Calculations on the reaction Ir(CH2CHCH2)3* → Ir(CH2CHCH2)2* + CH2CHCH2* on Ir(111) precovered with 5.0 O per nm² (1.61 nm² cell) with harmonic transition-state theory on r²SCAN+rVV10//rev-vdW-DF2 (remark: the same calculation in rev-vdW-DF2 missed its lab check on clean surfaces' barriers; any barrier to entering the layer is left out; DFT didn't follow the whole path; may be too fast, as any rise to the separated fragments isn't counted) yield a log10 of the reaction probability per collision from the gas (300 °C, if the layer doesn't block it) of 0.0. With harmonic transition-state theory on rev-vdW-DF2, we obtain for the formation of Al(N(CH3)2)(Cp)* and N(CH3)2* from Al(N(CH3)2)2(Cp)* on RuAl(110) terminated by both Al and Ru atoms (remark: this method missed its lab check on barriers) a log10 of the reaction probability per collision from the gas (300 °C) of 0.0. Calculations on the reaction Ni(iPr-dad)2* → Ni(CH3CH(CH3)NCHCHNC(CH3)CH3)(iPr-dad)* + H* on Ni/Si-terminated NiSi(111) precovered with 3.9 I per nm² (1.54 nm² cell, iPr-dad: 1,4-diisopropyl-1,4-diazabutadiene) with harmonic transition-state theory on RPBE//rev-vdW-DF2 (remark: any barrier to entering the layer is left out; may be too fast, as any rise to the separated fragments isn't counted) yield a log10 of the reaction probability per collision from the gas (300 °C, if the layer doesn't block it) of -28.1. With harmonic transition-state theory on r²SCAN+rVV10//rev-vdW-DF2, we obtain for the reaction Zn(C2H5)2* → Zn(C2H5)* + C2H5* on Ru(0001) precovered with 3.1 Me-amd per nm² (1.59 nm² cell, Me-amd: N,N'-dimethylacetamidinate) (remark: the same calculation in rev-vdW-DF2 missed its lab check on clean surfaces' barriers; any barrier to entering the layer is left out; may be too fast, as any rise to the separated fragments isn't counted) a log10 of the reaction probability per collision from the gas (300 °C, if the layer doesn't block it) of 0.0. Calculations on the reaction ScCp3* → ScCp2* + (Cp)* on Al/Sc-terminated Al3Sc(111) precovered with 2.5 CH3CH(CH2)CH3 per nm² (slab cell with a surface area of 2.03 nm²) with harmonic transition-state theory on r²SCAN+rVV10//rev-vdW-DF2 (remark: the same calculation in rev-vdW-DF2 missed its lab check on clean surfaces' barriers; the barrier may be too high, as the path starts above the reactants' lowest state; any barrier to entering the layer is left out; only an estimate, as no saddle converged; may be too fast, as any rise to the separated fragments isn't counted) yield a log10 of the reaction probability per collision from the gas (300 °C, if the layer doesn't block it) of 0.0. With harmonic transition-state theory on r²SCAN+rVV10//rev-vdW-DF2, we obtain for the dissociation of adsorbed SiH2I2 into adsorbed SiH2I and I on the Co-covered, Si-terminated CoSi2(111) surface (5.4 Co nm⁻²) (slab cell with a surface area of 1.12 nm²) (remark: the same calculation in rev-vdW-DF2 missed its lab check on clean surfaces' barriers; the saddle has no imaginary mode on a rigid slab; may include the slab's own magnetism; the barrier may be too low, as DFT didn't follow the whole path; an earlier saddle may be higher) a log10 of the reaction probability per collision from the gas (300 °C) of 0.0. With harmonic transition-state theory on RPBE//rev-vdW-DF2, we obtain for the reaction HCl* → Cl* + H* on Si-terminated NbSi2(10-12) precovered with 13.7 F per nm² (slab cell with a surface area of 1.53 nm²) (remark: the surface itself rearranges; the layer rearranges into a higher form than its reference, and a lower one may exist; may include a further rebuilding of the surface; any barrier to entering the layer is left out) a log10 of the reaction probability per collision from the gas (300 °C, if the layer doesn't block it) of -8.9. Calculations on Cl transfer to the surface (SiClF3* → SiF3* + Cl*) on the Si-terminated (112) slab of tetragonal WSi2 with a preadsorbed F layer of 9.6 atoms nm⁻² (slab cell with a surface area of 1.24 nm²) with harmonic transition-state theory on optB88-vdW//rev-vdW-DF2 (remark: the same calculation in rev-vdW-DF2 missed its lab check on clean surfaces' barriers; the barrier may be too high, as the path starts above the reactants' lowest state; the surface itself rearranges; the layer rearranges into a higher form than its reference, and a lower one may exist; may include a further rebuilding of the surface) yield a log10 of the reaction probability per collision from the gas (300 °C, if the layer doesn't block it) of -18.8. Calculations on the reaction Al(CH3)3* → Al(CH3)2* + CH3* on Mo(110) precovered with 2.3 acac per nm² (1.75 nm² cell, acac: acetylacetonate) with harmonic transition-state theory on RPBE//rev-vdW-DF2 (remark: the layer has a lower arrangement that the search missed; may be too fast, as any rise to the separated fragments isn't counted) yield a log10 of the reaction probability per collision from the gas (300 °C, if the layer doesn't block it) of -16.7. Calculations on the reaction Cu(P(CH3)3)(acac)* → Cu(P(CH3)3)* + acac* on Al-terminated θ-CuAl2(001) precovered with 1.6 acac per nm² (1.83 nm² cell, acac: acetylacetonate) with harmonic transition-state theory on r²SCAN+rVV10//rev-vdW-DF2 (remark: the same calculation in rev-vdW-DF2 missed its lab check on clean surfaces' barriers; the layer rearranges into a higher form than its reference, and a lower one may exist; any barrier to entering the layer is left out; only an estimate, as no saddle converged; may be too fast, as any rise to the separated fragments isn't counted) yield a log10 of the reaction probability per collision from the gas (300 °C, if the layer doesn't block it) of 0.0. With harmonic transition-state theory on r²SCAN+rVV10//rev-vdW-DF2, we obtain for the reaction (CH3)2NNH2* → CH3N(CH2)NH2* + H* on Rh(111) precovered with 9.9 CO per nm² (1.01 nm² cell) (remark: the same calculation in rev-vdW-DF2 missed its lab check on clean surfaces' barriers; the layer rearranges into a higher form than its reference, and a lower one may exist; any barrier to entering the layer is left out; the slab's lower magnetic state isn't used; may be too fast, as any rise to the separated fragments isn't counted) a log10 of the reaction probability per collision from the gas (300 °C, if the layer doesn't block it) of 0.0. Calculations on Ti(C6H6)2* → Ti(C6H6)* + C6H6* on C54-TiSi2(111) (Si-terminated) with 13.2 H/nm² preadsorbed (slab cell with a surface area of 1.82 nm²) with harmonic transition-state theory on optB88-vdW//rev-vdW-DF2 (remark: the same calculation in rev-vdW-DF2 missed its lab check on clean surfaces' barriers; the layer has a lower arrangement that the search missed; the surface itself rearranges; counts from the reactant's rearranged layer; the search may have missed a lower arrangement of the layer; may include a further rebuilding of the surface; any barrier to entering the layer is left out; DFT didn't follow the whole path; the saddle is mainly another motion than the bond's breaking; may be too fast, as any rise to the separated fragments isn't counted) yield a log10 of the reaction probability per collision from the gas (300 °C, if the layer doesn't block it) of -3.0. Calculations on the dissociation of adsorbed TiCl4 into adsorbed TiCl3 and Cl on the Ti-covered, Al-terminated Al3Ti(110) surface (17.9 Ti nm⁻²) (slab cell with a surface area of 1.4 nm²) with harmonic transition-state theory on RPBE//rev-vdW-DF2 (remark: the surface itself rearranges; may be too fast, as any rise to the separated fragments isn't counted) yield a log10 of the reaction probability per collision from the gas (300 °C) of 0.0. With harmonic transition-state theory on r²SCAN+rVV10//rev-vdW-DF2, we obtain for the reaction PtCl2(CO)2* → PtCl2(CO)* + CO* on Si-terminated PtSi(011) (axes b < a < c) precovered with 2.5 H per nm² (slab cell with a surface area of 1.58 nm²) (remark: the same calculation in rev-vdW-DF2 missed its lab check on clean surfaces' barriers; a lower path, on which other bonds change too, may exist; any barrier to entering the layer is left out; may be too fast, as any rise to the separated fragments isn't counted) a log10 of the reaction probability per collision from the gas (300 °C, if the layer doesn't block it) of 0.0. With harmonic transition-state theory on RPBE//rev-vdW-DF2, we obtain for the splitting of Al(CH3)3* into Al(CH3)2* and CH3* on the aluminum-terminated (110) face of Al3Ta already carrying 5.7 adsorbed iodine atoms per square nanometer (slab cell with a surface area of 1.4 nm²) (remark: any barrier to entering the layer is left out; only an estimate, as no saddle converged) a log10 of the reaction probability per collision from the gas (300 °C, if the layer doesn't block it) of -11.5. Calculations on the reaction AlCl3* → AlCl2* + Cl* on Al-terminated γ-TiAl(110) precovered with 8.8 CH3 per nm² (slab cell with a surface area of 1.37 nm²) with harmonic transition-state theory on rev-vdW-DF2 (remark: this method missed its lab check on clean surfaces' barriers; the layer has a lower arrangement that the search missed; the surface itself rearranges; counts from the reactant's rearranged layer; the search may have missed a lower arrangement of the layer; may include a further rebuilding of the surface; the layer is metastable; any barrier to entering the layer is left out; no saddle, and the path may rise further; may be too fast, as any rise to the separated fragments isn't counted) yield a log10 of the reaction probability per collision from the gas (300 °C, if the layer doesn't block it) of 0.0.